[a mean-field microkinetic model on rev-vdW-DF2 (worse than guessing on published processes)] thermal atomic layer deposition of Mo on Mo(110) from MoCl4 and Si2H6, with MoCl4 dosed first, doses: 10 Pa for 2 s then 100 Pa for 10 s, with 5 s purges (remark: this model missed its lab check; some by-products' volatility is assumed; self-limited growth, with solid MoSi2 favoured): net Mo deposition per ALD cycle at 200 °C = 2.9 atoms/nm²
[a mean-field microkinetic model on RPBE//rev-vdW-DF2 (worse than guessing on published processes)] thermal-mode ALD of MoSi2, step 1 MoOCl4, step 2 Si2Cl6, step 3 H2, on the Si-terminated tetragonal MoSi2(112) growth surface, doses: 10 Pa for 2 s then 100 Pa for 10 s then 100 Pa for 10 s, with 5 s purges (remark: this model missed its lab check; some by-products' volatility is assumed; saturation is unsure, as dense layers rebuild the surface; etching; that may be false, as this functional puts deposition too far uphill; the amount may depend on the film's assumed reach; etching may be this functional's error): net Mo deposition per ALD cycle at 300 °C = -5.0 atoms/nm², net Si deposition per ALD cycle at 300 °C = -10 atoms/nm², net Mo deposition per ALD cycle at 400 °C = -5.0 atoms/nm², net Si deposition per ALD cycle at 400 °C = -10 atoms/nm²
[a mean-field microkinetic model on rev-vdW-DF2 (worse than guessing on published processes)] thermally activated (plasma-free) ALD of Mo3Si on Mo3Si(110) with Si termination, half-cycles in the order MoCl4, SiH2Cl2, doses: 10 Pa for 2 s then 100 Pa for 10 s, with 5 s purges (remark: this model missed its lab check; some by-products' volatility is assumed; self-limited growth, off the film's composition): net Mo deposition per ALD cycle at 100 °C = 2.8 atoms/nm², net Si deposition per ALD cycle at 100 °C = 5.7 atoms/nm²